Calculated properties

* tetragonal HfTaC₂(110) surface (P4/nmm, No. 129), 9.0 Å thick film: SG4 (remark: doubtful: it includes the strain energy of another functional's geometry) surface energy 1.84 J/m2
* Ruddlesden-Popper Ba2ZrO4 (I4/mmm), Ge substituting for O (next to 1 Zr), 1 in 20: hybrid DFT (HSE06) computed widest gap near the Fermi level 1.732 eV, computed gap between filled and empty levels 0.000 eV, net spin moment of the cell 2 μB, largest spin moment on one atom 0.916 μB
* Ba2Cu3O5 (Cmmm): DFT (PBEsol) density of states within about 0.2 eV of the Fermi level 0.331 states/eV per atom, shear modulus (Hill average) 47.04 GPa, Young's modulus (Hill average) 122.7 GPa, Poisson's ratio (Hill average) 0.305, longitudinal speed of sound in a polycrystal 5.198 km/s, transverse speed of sound in a polycrystal 2.756 km/s
* Mg5SeS3Te (Cm): DFT (r2SCAN) hole mass (harmonic mean over directions) 0.869 m_e, energy of mixing from Mg5Se4Te and Mg5S4Te in the I4/m structure 4.263 meV/atom
* BaCu2O2 (I41/amd), Sr substituting for Ba, 1 in 6: PET-OMat-S (machine-learned potential) substitution energy -0.18 eV
* orthorhombic Rb₂PdO₂(010) surface (Immm, No. 71), 9.2 Å thick film: HSE12s electron affinity 2.46 eV
* tetragonal manganese distannide (I4/mcm, No. 140), yttrium substitutional on tin, 1 out of 16: hybrid DFT (HSE06) (remark: doubtful) substitution energy -1.56 eV
* germanium(II) selenide, aluminum substitutional on germanium in a sheet, 6.25% Al-doped: DFT (r2SCAN) (remark: doubtful) electron affinity 3.47 eV